all-electron r²SCAN ΔSCF on r²SCAN+rVV10 geometries run on gaseous methanol (MeOH), O atom (bonded to H and C), isolated molecule finished: core-level O 1s binding-energy shift (relative to O bonded to 2 H in gaseous H2O) = -0.79 eV
HSE06 ΔSCF on r²SCAN geometries run on amorphous In-Ga oxide (In:Ga = 1:5), O atom (neighbours Ga at 1.86 Å (which has 4 O), Ga at 1.92 Å (5 O), In at 2.03 Å (5 O); 2.39 Å from the defect) at interstitial H (charge -1; as H on metal; nearest metals Ga at 1.6 Å, Ga at 2.1 Å, In at 2.9 Å, Ga at 3.0 Å and Ga at 3.0 Å) (remark: not checked against measurements; a learned potential made the glass; usually not the lowest form at this charge; without the cell's charged background, about 0.2 eV higher per unit of positive charge) finished: core-level O 1s binding-energy shift (relative to its element's mean in the defect-free film) = -0.45 eV
PBEsol ΔSCF on r²SCAN geometries run on TiN(001)/monoclinic ZrO2(010)/TiN(001) capacitor with excess oxygen (5.5 atoms/nm²), O atom (bonded to 1 Mg at 2.06 Å and 3 Zr at 2.10 to 2.30 Å; bonded to the added Mg; 4.4 Å into the monoclinic ZrO2(010) from the electrode's outer plane) at Mg on Zr's site (3.2 Å into the monoclinic ZrO2(010) from the electrode's outer plane) in a stack (remark: atoms' shifts narrowly missed their lab check; one small model of the interface; includes a wider rearrangement of the stack; the shift's zero is unsure by a few tenths of an eV) finished: core-level O 1s binding-energy shift (relative to the mean line 3 to 5.5 Å from the metal in the monoclinic ZrO2(010) without the defect) = 0.13 eV, initial-state part of the O 1s shift (relative to the mean line 3 to 5.5 Å from the metal in the monoclinic ZrO2(010) without the defect) = -0.07 eV, final-state (screening) part of the O 1s shift (relative to the mean line 3 to 5.5 Å from the metal in the monoclinic ZrO2(010) without the defect) = 0.20 eV
r²SCAN ΔSCF on r²SCAN+rVV10 geometries run on clean h-La2O3(0001) surface, O atom (bonded to H and C, and to 2 La of the surface) of intact adsorbed HCOOH, coverage 0.83 per nm² (remark: its lab check passed, but had no case like this; the substrate's O line converged slowly; at best metastable, as a reacted form is lower; a bond of the surface opens; a little less sure, as it converged slowly) finished: core-level O 1s binding-energy shift (relative to the substrate's own line) = 3.86 eV, final-state (screening) part of the O 1s shift (relative to the substrate's own line) = 1.50 eV
PBEsol ΔSCF on HSE06 geometries run on (001)-oriented monoclinic HfO2 on amorphous SiO2, O atom (bonded to 1 H at 0.96 Å and 3 Hf at 2.18 to 2.25 Å; bonded to the added H; 5.9 Å into the monoclinic HfO2 from the interface) at interstitial H (charge +1; 5.6 Å into the monoclinic HfO2 from the interface) in a stack (remark: atoms' shifts narrowly missed their lab check; one small model of the interface) finished: core-level O 1s binding-energy shift (relative to the same atom without the defect) = 2.35 eV, initial-state part of the O 1s shift (relative to the same atom without the defect) = 1.62 eV, final-state (screening) part of the O 1s shift (relative to the same atom without the defect) = 0.73 eV
PBEsol ΔSCF on r²SCAN+rVV10 geometries run on bare Cu2O(111), O atom (bonded to C; accepting an H bond from O) of intact adsorbed hexafluoroacetylacetone (enol), coverage 0.81 per nm² (remark: not checked against measurements; another termination may be more stable; the surface is metastable, as it has a lower form; includes a rearrangement of the slab; at best metastable, as a reacted form is lower; less sure, as electrons probably drifted into a level that the hole pulls down) finished: core-level O 1s binding-energy shift (relative to O bonded to C in gaseous Hhfac) = -2.65 eV
LAK ΔSCF on r²SCAN geometries run on amorphous phase of In-Ga-Zn-O with 2:1:3 cation stoichiometry, O atom (neighbours Zn at 1.88 Å (which has 4 O), Zn at 1.91 Å (4 O), Zn at 1.93 Å (4 O); 2.98 Å from the defect) at an O vacancy (charge 0; the missing O was bonded to 2 In, 1 Ga and 1 Zn; nearest metals In at 2.3 Å, In at 2.4 Å, Zn at 2.5 Å, Ga at 3.0 Å and Zn at 3.2 Å) (remark: not checked against measurements; a learned potential made the glass) finished: core-level O 1s binding-energy shift (relative to its element's mean in the defect-free film) = -0.69 eV
r²SCAN ΔSCF run on amorphous phase of In-Ga-Zn-O with 1:1:2 cation stoichiometry, O atom (of a hydroxyl; neighbours Ga at 1.93 Å (which has 4 O), Zn at 2.06 Å (4 O), In at 2.31 Å (6 O); H at 0.982 Å; 0.98 Å from the defect) at interstitial H (charge +1; as a hydroxyl; nearest metals Ga at 2.4 Å, Zn at 2.5 Å, Ga at 2.7 Å, Zn at 2.8 Å and In at 2.9 Å) (remark: a learned potential made the glass; without the cell's charged background, about 0.2 eV higher per unit of positive charge) finished: core-level O 1s binding-energy shift (relative to its element's mean in the defect-free film) = 2.36 eV
HSE06 ΔSCF on r²SCAN geometries run on zircon-type ZrSiO4, vacancy–fluorine complex (Va_Si–F_O), charge -3, atom: O with 2 Zr at 1.93 to 1.99 Å, 1.8 Å from the defect (remark: such values missed their lab check) finished: core-level O 1s binding-energy shift (relative to the perfect crystal) = -2.92 eV
LAK ΔSCF on r²SCAN geometries run on a-Ga-Zn-O (cation ratio Ga:Zn = 1:2), O atom (of a hydroxyl; neighbours Ga at 1.94 Å (which has 3 O), Zn at 2.10 Å (4 O), Zn at 2.12 Å (4 O); H at 0.981 Å; 0.98 Å from the defect) at interstitial H (charge -1; as a hydroxyl; nearest metals Zn at 2.4 Å, Zn at 2.5 Å, Ga at 2.6 Å, Zn at 2.7 Å and Ga at 3.2 Å) (remark: a learned potential made the glass; the structure isn't a minimum in HSE06; metals trap two of the electrons, and in HSE06 such forms are almost never as stable as charge +1; includes a lasting rearrangement of the glass; without the cell's charged background, about 0.2 eV higher per unit of positive charge) finished: core-level O 1s binding-energy shift (relative to its element's mean in the defect-free film) = 1.46 eV
PBEsol ΔSCF on r²SCAN+rVV10 geometries run on (110) surface of molybdenum with a 2×1 superstructure of oxygen in threefold hollows at half-monolayer coverage, O atom (in C4H9O; bonded to C, and to 2 Mo of the surface) of reacted Hf(OtBu)4 (split into C12H27HfO3 (on O) and C4H9O (on Mo)), coverage 0.55 per nm² (remark: not checked against measurements; other products may be lower) finished: core-level O 1s binding-energy shift (relative to O bonded to C and Hf in gaseous Hf(OtBu)4, after adding the adsorbate-free surface's work function) = -0.20 eV
r²SCAN ΔSCF run on m-hafnium(IV) oxide, lanthanum–aluminum complex (La_Hf–Al_Hf), charge -2, atom: O with 1 Al at 1.83 Å, 1 Hf at 2.06 Å and 1 La at 2.30 Å, 1.8 Å from the defect (remark: such values missed their lab check) finished: core-level O 1s binding-energy shift (relative to the same site in the perfect crystal) = -1.03 eV, core-level O 1s binding-energy shift (relative to the mean over O's sites in the perfect crystal) = -1.27 eV, initial-state part of the O 1s shift (relative to the same site in the perfect crystal) = -1.14 eV, final-state (screening) part of the O 1s shift (relative to the same site in the perfect crystal) = 0.11 eV